Computed values

According to r2SCAN, beta-Zr₂O₉P₂ (calculated at 300 K) has a cutoff frequency for 50% of the phonon heat transport in 100 nm grains of 93 1/cm and a cutoff frequency for 90% of the phonon heat transport in 100 nm grains of 253 1/cm. At the r2SCAN+rVV10 level, Al₂Cu₂Te₃Se (C2) (calculated at 300 K) shows a cutoff frequency for 50% of the phonon heat transport in 100 nm grains of 48 1/cm and a cutoff frequency for 90% of the phonon heat transport in 100 nm grains of 104 1/cm. According to r2SCAN, Au₃SbS₃ (R3c) has a vibrational free energy at 50 K of 29 meV atom⁻¹, a vibrational free energy at 100 K of 22 meV atom⁻¹, a vibrational free energy at 200 K of -5 meV atom⁻¹, a vibrational free energy at 298 K of -41 meV atom⁻¹, a vibrational free energy at 600 K of -197 meV atom⁻¹ and a vibrational free energy at 1000 K of -462 meV atom⁻¹. At the HSE06 level, WZnSr₂O₆ (P2₁/c) shows an electronic part of the relative permittivity (εel) of 4.15, an optical index n of 2.04, a birefringence magnitude of 0.008, a sub-bandgap reflectance of 0.117 and a clamped-ion polarisability of 15.3 Å³ per formula unit. According to r2SCAN, Ag₂BaO₄ (I4₁/a) has an electron–LO-phonon coupling constant αe of 2.41, an electron-polaron binding energy Eb of 87 meV, an electron-polaron mass m_pol of 5.8 m0 and an average energy of the polar longitudinal-optic modes of 35 meV. At the r2SCAN with spin–orbit coupling level, electron transport in Lu₂O₂S (P-3m1) shows a 300 K Seebeck coefficient when doped to 1e+18 carriers per cubic centimeter of -524 μV/K, a 300 K Seebeck coefficient when doped to 1e+19 carriers per cubic centimeter of -328 μV/K, a 300 K Seebeck coefficient when doped to 1e+20 carriers per cubic centimeter of -149 μV/K and a 300 K Seebeck coefficient when doped to 1e+21 carriers per cubic centimeter of -41 μV/K. At the HSE06 level, ZnC₆H₂O₄N₂·2H₂O (P-1) shows an electronic part of the relative permittivity (εel) of 2.84, an optical index n of 1.69, a birefringence magnitude of 0.384, a sub-bandgap reflectance of 0.065 and a clamped-ion polarisability of 17.4 Å³ per formula unit. At the r2SCAN with spin–orbit coupling level, γ-Sn₃N₄ (remark: The undoped crystal's own electrons and holes change the coefficient by 10 μV/K or more up to 10¹⁹ per cm³ at 900 K, and the second set's often at heavier doping and lower temperature too. Those values, of which some even have their sign reversed, hang on the gap, and on giving electrons and holes the same relaxation time. r2SCAN usually makes a gap too narrow. HSE06 gives these bands a gap of 1.64 eV) shows a relaxation-time-normalized electrical conductivity of the undoped crystal at 600 K of 0.0032 ×10¹⁸ per Ω m s and a relaxation-time-normalized electrical conductivity of the undoped crystal at 900 K of 0.098 ×10¹⁸ per Ω m s.